When cleavage fracture along a (100) sheet of H_i defects in cubic molybdenum (Im-3m) (H coverage of the plane 10.07 atoms nm⁻² or 1 per primitive 1×1 cell, no net cell charge, cleavage through a 1.58 Å interlayer gap) is calculated with DFT-r2SCAN (remark: not checked against measurements; r2SCAN probably overstates the clean faces' magnetism), the change in unrelaxed cleavage energy per H atom with respect to the pristine crystal is -0.83 eV, the ideal cleavage strength (rigid separation) is 35.0 GPa and the change in peak cohesive stress (σ_max − σ_max,pure)/σ_max,pure is -18.3 %.
We ran PBEsol on rescaled r²SCAN geometries on cleavage fracture along a (0001) sheet of H_i defects in hexagonal silicon carbide (P63mc) (4H polytype, H coverage 12.2 nm⁻² (1 per primitive surface cell), charge-neutral cell, cleaved between atomic planes spaced 1.89 Å apart, one face Si-terminated and the other C-terminated) (remark: not checked against measurements; may depend on the slab's thickness; the guests by themselves already part the crystal) and found that its change in unrelaxed cleavage energy per H atom with respect to the pristine crystal is -3.97 eV.
When cleavage fracture along a (111) sheet of H_i defects in cubic platinum (Fm-3m) (Γ_H = 3.72 nm⁻² (1 per 4 primitive 2D cells), cell charge q = 0, cleaved between atomic planes spaced by 2.27 Å) is calculated with RPBE on rescaled r²SCAN geometries (remark: not checked against measurements), the change in unrelaxed cleavage energy per H atom with respect to the pristine crystal is -0.90 eV, the peak cohesive stress in unrelaxed cleavage, approximated by the stress at r2SCAN's peak-stress opening is 19.6 GPa and the relative change in maximum cleavage stress with respect to the pristine crystal, estimated at the separation where the r²SCAN traction peaks is -16.6 %.
When cleavage fracture along a (10-10) sheet of H_i defects in hexagonal aluminum nitride (P63mc) (wurtzite, 12.95 H atoms/nm² (2 per primitive surface cell), charge-neutral supercell, cleaved across an interlayer spacing of 1.79 Å, both faces terminated by Al and N) is calculated with DFT-r2SCAN (remark: not checked against measurements; the guests' form in the crystal is probably only metastable), the change in unrelaxed cleavage energy per H atom with respect to the pristine crystal is -0.70 eV, the ideal cleavage strength (rigid separation) is 34.6 GPa and the change in peak cohesive stress (σ_max − σ_max,pure)/σ_max,pure is -22.2 %.
We ran PBEsol on rescaled r²SCAN geometries on cleavage fracture along a (110) sheet of H_i defects in cubic copper (Fm-3m) (Γ_H = 2.77 nm⁻² (1 per 4 primitive 2D cells), cell charge q = 0, cleaved between atomic planes spaced by 1.26 Å) (remark: not checked against measurements) and found that its change in unrelaxed cleavage energy per H atom with respect to the pristine crystal is -0.46 eV, its peak cohesive stress in unrelaxed cleavage, approximated by the stress at r2SCAN's peak-stress opening is 23.0 GPa and its relative change in maximum cleavage stress with respect to the pristine crystal, estimated at the separation where the r²SCAN traction peaks is -4.2 %.
We ran DFT-r2SCAN on cleavage fracture along a (111) sheet of H_i defects in cubic rhodium (Fm-3m) (Γ_H = 4.0 nm⁻² (1 per 4 primitive 2D cells), cell charge q = 0, cleaved between atomic planes spaced by 2.19 Å) (remark: not checked against measurements) and found that its change in unrelaxed cleavage energy per H atom with respect to the pristine crystal is -0.74 eV, its ideal cleavage strength (rigid separation) is 31.7 GPa and its change in peak cohesive stress (σ_max − σ_max,pure)/σ_max,pure is -8.3 %.
We ran DFT-r2SCAN on cleavage fracture along a (111) sheet of H_i defects in cubic aluminum (Fm-3m) (Γ_H = 4.84 nm⁻² (1 per 3 primitive 2D cells), cell charge q = 0, cleaved between atomic planes spaced by 2.30 Å) (remark: not checked against measurements) and found that its change in unrelaxed cleavage energy per H atom with respect to the pristine crystal is -0.52 eV, its ideal cleavage strength (rigid separation) is 10.6 GPa and its change in peak cohesive stress (σ_max − σ_max,pure)/σ_max,pure is -23.0 %.
When cleavage through a sheet of interstitial H in the (111) plane of Si (Fd-3m) (15.61 H per nm² or 2 per primitive cell of the plane, neutral cell, cut between atomic planes 2.36 Å apart) is calculated with PBEsol on rescaled r²SCAN geometries (remark: not checked against measurements; the guests by themselves already part the crystal), the change in unrelaxed cleavage energy per H atom with respect to the pristine crystal is -1.32 eV, the peak cohesive stress in unrelaxed cleavage, approximated by the stress at r2SCAN's peak-stress opening is 0.07 GPa and the relative change in maximum cleavage stress with respect to the pristine crystal, estimated at the separation where the r²SCAN traction peaks is -99.7 %.